Relaxed structures from a DFT study of Ag on Ga's site in GaAs (F-43m)

They can include metastable forms and reference structures, such as a clean host or a free molecule. Learned potentials proposed many of the starting structures, and made any amorphous part.

A periodic cell (AgAs108Ga107, charge -1, net moment 1 μB), relaxed in HSE06:
216
Lattice="0 0 -17.0037 17.0042 0 0 0 -17.0043 0" pbc="T T T"
Ga 2.86 -14.154 -16.999
Ga 0.002 -5.654 -17
Ga 5.68 -5.68 -17.002
Ga 11.321 -5.683 -16.999
Ga 8.505 -2.835 -17.002
Ag 16.992 0.001 -17.001
Ga 14.151 -2.836 -16.948
As 1.516 -15.574 -15.581
As 7.088 -15.586 -15.587
As 12.769 -15.593 -15.593
As 9.922 -12.753 -15.587
As 15.584 -12.775 -15.607
As 4.276 -12.731 -15.589
As 1.414 -9.921 -15.591
As 7.09 -9.913 -15.584
As 12.756 -9.923 -15.588
As 4.248 -7.084 -15.585
As 9.911 -7.098 -15.582
As 15.586 -7.081 -15.587
As 7.09 -4.256 -15.585
As 12.721 -4.279 -15.579
As 1.41 -4.236 -15.58
As 15.553 -1.46 -15.552
As 4.263 -1.422 -15.581
As 9.921 -1.418 -15.586
Ga 2.855 -16.997 -14.16
Ga 0.01 -14.211 -14.212
Ga 5.67 -14.17 -14.17
Ga 11.348 -14.183 -14.183
Ga 14.181 -11.352 -14.183
Ga 2.832 -11.34 -14.175
Ga 8.504 -11.339 -14.171
Ga -0.001 -8.502 -14.173
Ga 5.663 -8.503 -14.17
Ga 11.339 -8.509 -14.169
Ga 2.825 -5.659 -14.176
Ga 8.5 -5.675 -14.166
Ga 14.164 -5.67 -14.163
Ga 5.674 -2.836 -14.168
Ga 11.328 -2.843 -14.161
Ga 16.949 -2.84 -14.165
Ga 14.156 -0.057 -14.174
Ga 8.505 -0.002 -14.169
As 9.922 -15.587 -12.753
As 15.584 -15.608 -12.779
As 1.413 -12.766 -12.768
As 7.087 -12.752 -12.752
As 12.757 -12.759 -12.76
As 4.247 -9.921 -12.753
As 9.919 -9.922 -12.752
As 15.587 -9.924 -12.759
As 1.416 -7.085 -12.753
As 7.079 -7.088 -12.75
As 4.249 -4.25 -12.754
As 1.41 -1.423 -12.771
As 4.274 -15.588 -12.734
As 12.75 -7.093 -12.749
As 9.911 -4.259 -12.745
As 15.583 -4.279 -12.725
As 7.09 -1.419 -12.748
As 12.724 -1.425 -12.729
Ga 14.182 -14.184 -11.354
Ga 0.002 -0.004 -11.352
Ga 2.832 -14.174 -11.342
Ga 8.504 -14.171 -11.339
Ga 0 -11.344 -11.344
Ga 5.666 -11.337 -11.338
Ga 11.34 -11.342 -11.342
Ga 2.831 -8.502 -11.339
Ga 8.501 -8.504 -11.337
Ga 14.17 -8.508 -11.337
Ga 5.662 -5.667 -11.336
Ga 11.336 -5.672 -11.332
Ga 16.999 -5.682 -11.322
Ga 2.824 -2.827 -11.346
Ga 8.5 -2.838 -11.329
Ga 14.165 -2.841 -11.335
Ga 5.68 -0.002 -11.324
Ga 11.323 -0.005 -11.323
As 1.414 -15.59 -9.923
As 7.09 -15.584 -9.914
As 12.757 -15.588 -9.924
As 4.248 -12.752 -9.922
As 9.92 -12.753 -9.923
As 15.587 -12.759 -9.926
As 1.416 -9.921 -9.922
As 7.082 -9.919 -9.92
As 12.751 -9.922 -9.921
As 4.247 -7.085 -9.918
As 9.916 -7.087 -9.917
As 15.583 -7.094 -9.91
As 1.416 -4.251 -9.92
As 7.079 -4.253 -9.915
As 12.75 -4.255 -9.912
As 4.248 -1.418 -9.92
As 9.912 -1.421 -9.907
As 15.587 -1.417 -9.924
Ga 8.5 -17.002 -8.502
Ga 0 -14.173 -8.502
Ga 5.664 -14.169 -8.504
Ga 11.341 -14.17 -8.509
Ga 2.831 -11.338 -8.503
Ga 8.502 -11.336 -8.504
Ga 14.171 -11.338 -8.508
Ga 5.665 -8.502 -8.502
Ga 11.336 -8.502 -8.502
Ga 17.001 -8.502 -8.502
Ga 2.831 -5.664 -8.502
Ga 8.501 -5.667 -8.5
Ga 14.17 -5.667 -8.496
Ga -0.001 -2.831 -8.503
Ga 5.662 -2.833 -8.5
Ga 11.339 -2.834 -8.495
Ga 2.832 0.001 -8.503
Ga 14.174 0 -8.502
As 4.249 -15.584 -7.086
As 9.914 -15.583 -7.098
As 15.587 -15.586 -7.081
As 1.416 -12.752 -7.086
As 7.081 -12.75 -7.089
As 12.752 -12.75 -7.092
As 4.248 -9.917 -7.086
As 9.917 -9.917 -7.087
As 15.583 -9.911 -7.094
As 1.416 -7.081 -7.083
As 7.082 -7.084 -7.085
As 12.751 -7.083 -7.083
As 9.919 -4.251 -7.082
As 4.246 -4.25 -7.082
As 15.586 -4.245 -7.08
As 1.414 -1.413 -7.083
As 7.089 -1.419 -7.09
As 12.756 -1.415 -7.082
Ga 0.002 -17 -5.653
Ga 5.68 -17 -5.68
Ga 11.324 -16.999 -5.681
Ga 2.825 -14.175 -5.66
Ga 8.504 -14.166 -5.675
Ga 14.166 -14.165 -5.668
Ga 5.664 -11.335 -5.668
Ga 11.338 -11.333 -5.671
Ga 17 -11.322 -5.682
Ga 2.831 -8.5 -5.666
Ga 8.502 -8.5 -5.668
Ga 14.171 -8.496 -5.667
Ga -0.001 -5.66 -5.66
Ga 5.666 -5.666 -5.667
Ga 11.34 -5.662 -5.663
Ga 2.831 -2.828 -5.663
Ga 8.504 -2.832 -5.665
Ga 14.18 -2.821 -5.652
As 7.092 -15.583 -4.258
As 12.726 -15.581 -4.275
As 4.25 -12.752 -4.252
As 9.914 -12.746 -4.259
As 15.584 -12.725 -4.279
As 1.416 -9.918 -4.253
As 7.081 -9.915 -4.254
As 12.751 -9.912 -4.255
As 4.248 -7.081 -4.252
As 9.919 -7.081 -4.252
As 7.086 -4.251 -4.252
As 4.273 -1.414 -4.27
As 9.922 -1.417 -4.252
As 1.411 -15.578 -4.237
As 15.587 -7.079 -4.246
As 1.412 -4.236 -4.237
As 12.756 -4.245 -4.246
As 15.582 -1.397 -4.229
Ga 8.506 -17.002 -2.835
Ga 14.156 -16.95 -2.83
Ga 5.677 -14.166 -2.838
Ga 11.332 -14.163 -2.841
Ga 16.951 -14.163 -2.839
Ga 2.825 -11.343 -2.829
Ga 8.503 -11.329 -2.839
Ga 14.165 -11.335 -2.84
Ga 0 -8.502 -2.832
Ga 5.664 -8.5 -2.835
Ga 11.34 -8.495 -2.835
Ga 2.832 -5.662 -2.829
Ga 8.504 -5.665 -2.833
Ga 14.18 -5.652 -2.822
Ga 0.005 -2.794 -2.793
Ga 5.67 -2.833 -2.834
Ga 11.347 -2.821 -2.822
Ga 2.856 -0.001 -2.845
As 15.556 -15.548 -1.457
As 4.266 -15.578 -1.425
As 9.922 -15.586 -1.418
As 1.413 -12.766 -1.425
As 7.092 -12.746 -1.421
As 12.726 -12.729 -1.424
As 4.249 -9.918 -1.42
As 9.913 -9.907 -1.422
As 15.587 -9.923 -1.418
As 1.414 -7.081 -1.415
As 7.089 -7.089 -1.42
As 12.756 -7.081 -1.416
As 4.273 -4.269 -1.416
As 9.921 -4.251 -1.418
As 15.581 -4.229 -1.397
As 1.513 -1.428 -1.429
As 7.088 -1.416 -1.418
As 12.768 -1.412 -1.412
Ga 14.157 -14.174 -0.055
Ga 8.506 -14.169 -0.002
Ga 0.003 -11.351 -0.004
Ga 5.682 -11.322 -0.004
Ga 11.324 -11.323 -0.006
Ga 2.832 -8.502 0
Ga 8.5 -8.502 -0.002
Ga 14.174 -8.502 0
Ga 2.856 -2.845 -0.003
Ga 5.668 0.001 -0.001
Ga 11.346 -0.001 0

A periodic cell (AgAs108Ga107, charge -2), relaxed in HSE06:
216
Lattice="0 0 -17.0037 17.0042 0 0 0 -17.0043 0" pbc="T T T"
Ga 2.822 -14.185 -16.989
Ga 0.001 -11.336 -17
Ga 14.186 -8.486 -16.989
Ga 0.055 -5.665 -17.001
Ga 11.353 -5.654 -16.989
Ga 2.834 -2.888 -17.001
Ga 8.504 -2.833 -17
Ga 14.176 -2.783 -16.998
Ga 5.654 -0.013 -16.989
Ga 16.955 -0.004 -16.998
As 1.416 -15.608 -15.582
As 7.084 -15.587 -15.587
As 12.732 -15.564 -15.584
As 4.251 -12.754 -15.587
As 15.59 -12.757 -15.585
As 9.912 -12.745 -15.59
As 1.417 -9.914 -15.586
As 7.094 -9.926 -15.59
As 12.755 -9.916 -15.587
As 4.275 -7.107 -15.587
As 9.922 -7.083 -15.587
As 15.591 -7.061 -15.583
As 1.449 -4.281 -15.622
As 7.081 -4.249 -15.586
As 12.776 -4.248 -15.582
As 4.229 -1.419 -15.583
As 9.925 -1.418 -15.585
As 15.556 -1.383 -15.619
Ga 0.002 -14.19 -14.168
Ga 5.682 -14.157 -14.164
Ga 11.326 -14.158 -14.174
Ga 2.832 -11.335 -14.17
Ga 8.503 -11.335 -14.17
Ga 14.174 -11.336 -14.169
Ga 0 -8.481 -14.17
Ga 5.68 -8.513 -14.175
Ga 11.324 -8.514 -14.165
Ga 2.829 -5.662 -14.224
Ga 8.503 -5.665 -14.169
Ga 5.649 -2.833 -14.17
Ga 11.358 -2.834 -14.168
Ag 17.001 -2.834 -14.172
Ga 8.504 -0.002 -14.169
Ga 14.176 -0.004 -14.219
Ga 14.174 -5.666 -14.115
Ga 2.833 -0.002 -14.115
As 4.276 -15.561 -12.752
As 9.922 -15.587 -12.751
As 15.592 -15.608 -12.755
As 1.417 -12.755 -12.753
As 12.755 -12.755 -12.751
As 4.25 -9.915 -12.752
As 15.588 -9.914 -12.753
As 1.412 -7.06 -12.758
As 7.082 -7.082 -12.752
As 12.728 -7.109 -12.752
As 4.228 -4.245 -12.758
As 9.923 -4.249 -12.753
As 7.081 -1.416 -12.754
As 12.776 -1.42 -12.755
As 7.094 -12.743 -12.748
As 9.911 -9.926 -12.748
As 15.552 -4.281 -12.721
As 1.447 -1.382 -12.723
Ga 2.819 -8.484 -11.351
Ga 5.652 -5.652 -11.351
Ga 5.667 -17 -11.331
Ga 2.839 -14.17 -11.332
Ga 8.506 -14.172 -11.335
Ga 14.185 -14.185 -11.348
Ga 0.001 -11.335 -11.338
Ga 5.666 -11.331 -11.336
Ga 11.339 -11.339 -11.335
Ga 8.499 -8.498 -11.336
Ga 14.167 -8.499 -11.331
Ga 11.338 -5.671 -11.331
Ga 16.951 -5.662 -11.341
Ga 14.173 -2.887 -11.336
Ga 2.829 -2.779 -11.342
Ga 8.502 -2.833 -11.338
Ga 0.055 -0.002 -11.338
Ga 11.353 -0.013 -11.349
As 1.418 -15.561 -9.894
As 7.09 -15.583 -9.916
As 12.758 -15.591 -9.922
As 9.921 -12.754 -9.917
As 15.587 -12.754 -9.919
As 4.254 -12.747 -9.916
As 1.418 -9.915 -9.92
As 7.084 -9.916 -9.918
As 12.751 -9.922 -9.915
As 4.246 -7.078 -9.924
As 9.915 -7.087 -9.916
As 15.587 -7.107 -9.895
As 12.728 -4.251 -9.893
As 1.412 -4.245 -9.943
As 7.082 -4.25 -9.92
As 4.274 -1.416 -9.896
As 9.922 -1.415 -9.919
As 15.591 -1.419 -9.941
Ga 2.839 -17 -8.504
Ga 0.006 -14.157 -8.488
Ga 5.669 -14.169 -8.501
Ga 11.343 -14.175 -8.506
Ga 2.834 -11.331 -8.504
Ga 8.503 -11.335 -8.503
Ga 14.171 -11.339 -8.503
Ga 5.662 -8.495 -8.508
Ga 11.337 -8.501 -8.501
Ga 16.999 -8.513 -8.49
Ga 2.819 -5.651 -8.519
Ga 8.499 -5.666 -8.504
Ga 14.167 -5.671 -8.503
Ga 0 -2.833 -8.521
Ga 5.68 -2.826 -8.49
Ga 11.324 -2.837 -8.488
Ga 8.506 0.001 -8.503
Ga 14.186 -0.013 -8.516
As 4.255 -15.584 -7.081
As 9.922 -15.586 -7.085
As 15.588 -15.587 -7.086
As 7.087 -12.751 -7.084
As 12.753 -12.754 -7.085
As 1.422 -12.743 -7.076
As 4.253 -9.916 -7.087
As 9.919 -9.919 -7.084
As 15.584 -9.926 -7.076
As 1.418 -7.082 -7.088
As 7.084 -7.085 -7.087
As 12.751 -7.087 -7.08
As 9.911 -4.254 -7.076
As 4.25 -4.25 -7.088
As 15.588 -4.249 -7.089
As 1.417 -1.416 -7.089
As 7.094 -1.412 -7.076
As 12.755 -1.415 -7.086
Ga 2.835 -14.172 -5.664
Ga 8.504 -14.171 -5.667
Ga 14.172 -14.173 -5.669
Ga 0 -11.335 -5.667
Ga 5.667 -11.335 -5.668
Ga 11.339 -11.336 -5.667
Ga 2.834 -8.498 -5.671
Ga 8.503 -8.499 -5.668
Ga 14.171 -8.499 -5.664
Ga 0.001 -5.665 -5.668
Ga 5.666 -5.666 -5.672
Ga 11.339 -5.667 -5.664
Ga 2.832 -2.833 -5.668
Ga 8.503 -2.832 -5.667
Ga 14.174 -2.833 -5.666
Ga 0.001 -0.002 -5.667
Ga 5.667 0.001 -5.664
Ga 11.34 0 -5.669
As 12.753 -15.585 -4.253
As 9.92 -12.752 -4.25
As 15.585 -12.745 -4.258
As 1.422 -9.926 -4.259
As 7.087 -9.919 -4.251
As 4.255 -7.087 -4.256
As 7.094 -4.254 -4.26
As 9.913 -1.413 -4.258
As 1.419 -15.587 -4.248
As 7.085 -15.585 -4.248
As 4.253 -12.754 -4.249
As 12.753 -9.917 -4.248
As 9.921 -7.085 -4.249
As 15.587 -7.083 -4.249
As 12.755 -4.251 -4.248
As 1.417 -4.249 -4.247
As 4.251 -1.415 -4.249
As 15.59 -1.418 -4.246
Ga 14.169 -17.001 -2.829
Ga 5.664 -14.175 -2.828
Ga 11.338 -14.17 -2.832
Ga 17.001 -14.158 -2.845
Ga 2.835 -11.338 -2.831
Ga 8.504 -11.336 -2.832
Ga 14.172 -11.333 -2.83
Ga 0.005 -8.514 -2.846
Ga 5.669 -8.501 -2.834
Ga 11.343 -8.496 -2.828
Ga 2.839 -5.671 -2.833
Ga 8.506 -5.667 -2.831
Ga 14.186 -5.654 -2.818
Ga 0.002 -2.834 -2.813
Ga 5.682 -2.837 -2.846
Ga 11.326 -2.828 -2.844
Ga 2.821 -0.013 -2.818
Ga 8.501 0 -2.83
As 4.248 -15.591 -1.412
As 9.918 -15.585 -1.418
As 15.59 -15.564 -1.439
As 1.419 -12.755 -1.416
As 7.085 -12.754 -1.417
As 12.753 -12.75 -1.418
As 4.255 -9.922 -1.419
As 9.922 -9.917 -1.417
As 15.587 -9.916 -1.415
As 1.418 -7.109 -1.442
As 7.09 -7.087 -1.419
As 12.758 -7.08 -1.412
As 4.277 -4.251 -1.443
As 9.922 -4.251 -1.415
As 15.592 -4.248 -1.394
As 1.416 -1.42 -1.394
As 7.084 -1.415 -1.415
As 12.732 -1.418 -1.439
Ga 11.341 -17.001 -0.001
Ga 8.501 -14.173 0.001
Ga 14.169 -14.173 -0.001
Ga 5.667 -11.339 0.001
Ga 11.34 -11.333 0.001
Ga 2.839 -8.499 -0.003
Ga 8.506 -8.499 0.001
Ga 5.667 -5.671 -0.003
